Calculated properties

Formula; Case; Method; Remark; Initial-state O 1s binding-energy shift (relative to its element's mean in the defect-free film) [eV]; Initial-state O 1s binding-energy shift (relative to the same atom without the defect) [eV]
a-InGaZnO4 at a low density of 4.75 g/cm³; "O atom (bonded to 2 In and 1 Zn; 3.17 Å from the defect) at interstitial H (charge -1; as H on metal; nearest metals In at 1.7 Å, Zn at 3.2 Å, Ga at 3.4 Å, Ga at 3.7 Å and Zn at 3.8 Å)"; r2SCAN meta-GGA; "not checked against measurements; a learned potential made the glass; usually not the lowest form at this charge; without the cell's charged background, about 0.2 eV higher per unit of positive charge; with the core hole its sign may differ"; -0.38; 0.09